We ran DFT (r2SCAN) on Zr substituting for Hf in HfV2O7 (Pa-3) (1 in 4) and found that its unit-cell parameter a is 8.883 Å, its average distance from the dopant site to its 6 nearest neighbors is 2.081 Å and its per-atom volume change ΔV/V0 is 0.343 %.

When orthorhombic TiSnS4 (titanium tin sulfide) (Imma) is calculated with DFT (r2SCAN), the unit-cell parameter a is 6.982 Å, the lattice parameter b is 7.333 Å, the lattice parameter c is 10.29 Å, the crystallographic density Dx is 3.718 g/cc, the mean nearest-neighbour (NN) spacing is 2.473 Å and the shortest nearest-neighbor distance is 2.438 Å.

When Ba2PdAuAl4 (Amm2) is calculated with DFT (r2SCAN), the unit-cell parameter a is 7.453 Å, the lattice parameter b is 4.303 Å and the lattice parameter c is 12.49 Å.

When tetragonal Mg3ScNi4 intermetallic (P4/mmm) is calculated with DFT (r2SCAN), the unit-cell parameter a is 3.099 Å and the lattice parameter c is 11.85 Å.